Zr₃TiO₈ (space group Fmm2), Bi-for-Zr substitution (4-fold site), sublattice concentration 1/6 by DFT (r2SCAN) → net spin magnetisation per cell 0.999 μ_B, maximum spin magnetic moment on a single atom 0.170 μ_B
HgZnTe₂(100) surface (space group Pmn2₁), 8.9 Å slab by hybrid DFT (HSE06) → surface energy 0.17 J m⁻²
Ru₂Pt₃ (space group R3̄m) by DFT (r2SCAN) → a-axis length 2.726 Å, unit-cell parameter c 34.04 Å
TiCoNiZn(110) surface (space group F4̄3m), 4.1 Å slab by DFT (r2SCAN) → average distance from each atom to its closest neighbor 2.295 Å, slab thickness between the outermost nuclei 2.359 Å, shortest interatomic distance 2.198 Å